Calculated properties

Task: estimate the r2SCAN+rVV10 result for SnSr<sub>2</sub>Se<sub>4</sub> (Ama2, no. 40).
Answer: shortest Sn–Se distance 2.52 Å and shortest Sr–Se distance 3.00 Å

Task: estimate the DFT-r2SCAN result for Sr8CoMn2N8 (C2/m).
Answer: shortest Mn–N distance 1.70 Å, shortest Co–N distance 1.78 Å and shortest Sr–N distance 2.51 Å

Task: estimate the r2SCAN+rVV10 result for Sm<sub>3</sub>NdNa<sub>4</sub>Se<sub>8</sub> (R-3m, no. 166).
Answer: shortest Sm–Se distance 2.92 Å, shortest Nd–Se distance 2.95 Å and shortest Na–Se distance 3.00 Å

Q: What does DFT-r2SCAN give for KTl3(CO3)4 (R32)?
A: The shortest C–O distance is 1.27 Å, the shortest Tl–O distance is 2.37 Å and the shortest K–O distance is 2.66 Å.